H–Si(110) (every top-layer Si singly H-terminated), reaction Si-H* + SiCl4 → Si-SiCl3* + HCl, slab cell with a surface area of 1.25 nm² | r2SCAN+rVV10 | length of the new Si-Si bond in the product: 2.36 Å